Computed values

PBEsol (partly with r²SCAN force constants) + T-matrix and Boltzmann transport gives Si on Al's site in alpha-Al2O3 [R-3c] (charge +1, no free-carrier scattering, 1e20 defects/cm³, averaged over directions) (remark: the same calculation in r2SCAN missed its lab check on dopants that give free carriers; the defect's scattering is probably a little low) a lattice thermal conductivity at 200 K of 66.9 W/(m K), a lattice thermal conductivity at 400 K of 24.4 W/(m K) and a lattice thermal conductivity at 600 K of 15.6 W/(m K).
HSE06 (partly with r²SCAN force constants) + T-matrix and Boltzmann transport gives a H_C center in cubic carbon [No. 227] (q = -1, spin moment 2 μB, H relaxed off-site, defect density 1e20 cm⁻³, without phonon-carrier scattering) (remark: the same calculation in r2SCAN missed its lab check on dopants that give free carriers; leaves out scattering by the defect's spin or reorientation; from a small supercell, whose images affect the defect strongly) a lattice thermal conductivity at 200 K of 1800 W/(m K), a lattice thermal conductivity at 400 K of 670 W/(m K) and a lattice thermal conductivity at 600 K of 521 W/(m K).
HSE06 (partly with r²SCAN force constants) + T-matrix and Boltzmann transport gives a Zn_i center in 4H-silicon carbide (4H polytype, +2 charge state, defect concentration 1×10²⁰ cm⁻³, free-carrier scattering neglected, directionally averaged) (remark: the same calculation in r2SCAN missed its lab check on dopants that give free carriers; the defect's scattering is probably a little low) a lattice thermal conductivity at 200 K of 295 W/(m K), a lattice thermal conductivity at 400 K of 134 W/(m K) and a lattice thermal conductivity at 600 K of 92.5 W/(m K).
r²SCAN + T-matrix and Boltzmann transport gives interstitial H in zinc-blende GeSi [F-43m] (ordered model, charge +1, no free-carrier scattering, 1e20 defects/cm³) (remark: this method missed its lab check on dopants that give free carriers; the real, disordered material conducts heat much less well; rough, as an atom is too loosely held to be harmonic) a lattice thermal conductivity at 200 K of 128 W/(m K), a lattice thermal conductivity at 400 K of 68.2 W/(m K) and a lattice thermal conductivity at 600 K of 47.3 W/(m K).
r²SCAN + T-matrix and Boltzmann transport predicts that W on In's site in ZnInGaO4 [R3m] (ordered model, charge +3, no free-carrier scattering, 1e20 defects/cm³, averaged over directions) (remark: this method missed its lab check on dopants that give free carriers; the defect's scattering is probably a little low; the change in the bonds probably reaches beyond the atoms calculated; the real, disordered material conducts heat much less well) has a lattice thermal conductivity at 200 K of 24.5 W/(m K), a lattice thermal conductivity at 400 K of 12.4 W/(m K) and a lattice thermal conductivity at 600 K of 8.53 W/(m K).
HSE06 (partly with r²SCAN force constants) + T-matrix and Boltzmann transport gives the O vacancy in β-gallium oxide [No. 12] (O site (CN = 3, two octahedral Ga neighbors), charge state 0, defect density 1e20 cm^-3, mean over crystal directions) (remark: the same calculation in r2SCAN missed its lab check; a lower structure may have been missed; this charge state may not be the stable one) a lattice thermal conductivity at 200 K of 20.8 W/(m K), a lattice thermal conductivity at 400 K of 10.1 W/(m K) and a lattice thermal conductivity at 600 K of 6.86 W/(m K).
r²SCAN + T-matrix and Boltzmann transport gives C on O's site in MgO [Fm-3m] (charge -2, no free-carrier scattering, 1e20 defects/cm³) (remark: this method missed its lab check on dopants that give free carriers; the defect's scattering is probably a little low) a lattice thermal conductivity at 200 K of 71.8 W/(m K), a lattice thermal conductivity at 400 K of 34.1 W/(m K) and a lattice thermal conductivity at 600 K of 22.1 W/(m K).
HSE06 (partly with r²SCAN force constants) + T-matrix and Boltzmann transport gives a Mg_i center in cubic boron nitride [No. 216] (N_defect = 1e20 cm^-3, charge state +2, free-carrier scattering omitted) (remark: the same calculation in r2SCAN missed its lab check on dopants that give free carriers; the defect's scattering is probably a little low; from a small supercell, whose images affect the defect strongly) a lattice thermal conductivity at 200 K of 608 W/(m K), a lattice thermal conductivity at 400 K of 263 W/(m K) and a lattice thermal conductivity at 600 K of 220 W/(m K).